Simulation summary

Pd4Te3SeI8 (Cm)
functional: r2SCAN+D3(BJ)
average distance from Te to its 3 nearest neighbors: 2.716 angstrom
average distance from Se to its 3 nearest neighbors: 2.487 angstrom

intermetallic Nb₃V₂Tl (Cmmm)
functional: r2SCAN
atomic volume: 17.2 Å³/atom

Mn6CN2 (P-31m), Cl substituting for N, 1 in 6
functional: LDA
DOS near E_F (about ±0.4 eV): 0.930 states/eV per atom
spin polarisation in the vicinity of the Fermi level: 15.80 %
total magnetization of the cell: 39.31 Bohr magnetons
max. atomic spin moment m_s: 2.423 Bohr magnetons

Ta3VW4 (P4/mmm), (110) surface, 9.0 Å film
functional: r2SCAN
electron work function: 4.80 eV